{"compound": "trigonal S₂SeTeZr₂", "space_group": "P3m1", "system": "+1.5% biaxial strain in the (0001) plane", "method": "DFT (r2SCAN)", "calculated band gap [eV]": 0.00}